Task: estimate the ωB97X-D3(BJ) result for the GaF<sub>2</sub>I···SiH<sub>2</sub>FI product complex formed by gas-phase ligand exchange between GaF<sub>3</sub> and SiH<sub>2</sub>I<sub>2</sub> (singlet).
Answer: Si-F bond distance (bond that forms during the reaction) 1.61 Å and Mayer bond order of the new Si–F bond made by the reaction 1.06

Task: estimate the B3LYP-D4/C-PCM result for the second transition state in the aqueous cleavage of the Si-F bond of Si(OH)3-F by acid hydrolysis with H3O⁺ (no further explicit waters, etchant at 1 mol/L, associative path; at this point: Si-F breaks and H transfer).
Answer: Si(central)–F(leaving) bond length 2.054 Å and magnitude of the imaginary wavenumber 1074 cm^-1

Q: What does ωB97X-D3(BJ) give for the gas-phase conversion of SiH<sub>3</sub>F to SiH<sub>4</sub> via protonolysis by H<sub>2</sub> with release of HF?
A: The first reactant's reacting Si–F bond length is 1.61 Å, the BO_Mayer(Si–F) of the reacting bond in reactant 1 is 1.06, the first reactant's Hirshfeld charge on silicon is 0.43 e, the H–H distance of the second reactant's reacting bond is 0.76 Å and the H-H Mayer bond order (reacting bond, second reactant) is 1.00.

Q: What does ωB97X-D3(BJ) give for the gas-phase conversion of SiBr<sub>2</sub>F<sub>2</sub> to SiBrF<sub>3</sub> via protonolysis by HF with release of HBr?
A: The distance between the newly bonded Si and F atoms in the first product is 1.57 Å, the Mayer bond order of the first product's new silicon–fluorine bond is 1.19, the q_Si (Hirshfeld, product 1) is 0.56 e, the distance between the newly bonded H and Br atoms in the second product is 1.42 Å and the Mayer bond index for the H-Br bond formed in the second product is 0.99.

Q: What does ωB97X-D3(BJ) give for the RuOF<sub>4</sub> + SiH(CH<sub>3</sub>)<sub>3</sub> → RuH(O)F<sub>3</sub> + SiF(CH<sub>3</sub>)<sub>3</sub> ligand-exchange transition state in the gas phase (singlet path)?
A: The r(Si–F) for the bond being formed is 2.26 Å and the MBO(Si···F) for the bond being formed is 0.21.

Q: What does ωB97X-D3(BJ) give for the transition state for conversion of SiF(OCH<sub>3</sub>)<sub>3</sub> and CH<sub>3</sub>OH into Si(OCH<sub>3</sub>)<sub>4</sub> and HF by homogeneous vapor-phase protonolysis (singlet path)?
A: The breaking silicon–fluorine bond distance is 2.06 Å, the Mayer bond order for the Si-F bond being cleaved is 0.47, the breaking hydrogen–oxygen bond distance is 1.10 Å, the Mayer bond order for the H-O bond being cleaved is 0.61, the r(Si–O) for the bond being formed is 1.78 Å and the MBO(Si···O) for the bond being formed is 0.80.